Compound, Space group, Case, Functional, Average volume per atom [A^3/atom]
CuSb, Fm-3m, -, DFT (LDA), 18.6
Sr4As2ClBr, P2/m, +1% biaxial strain parallel to (100), PET-MAD-S 1.6 (machine-learned potential), 32.6
ilmenite-type MnNiO3, -, -, DFT (PBEsol), 9.0
Ba2ZrTiO6, Fm-3m, -0.75% uniaxial deformation along [111], DFT (r2SCAN), 13.7
CaMnTe2O8, C2/m, -, DFT (r2SCAN), 14.1
YRhAuAg, Pmmm, -, DFT (PBEsol), 17.6
Ag2CdGeSeTe3, Cm, +2% uniaxial deformation along [100], optB88-vdW, 31.5
Nb4B2SnTe, P-6m2, -, MACE-MPA-0 (machine-learned potential), 16.4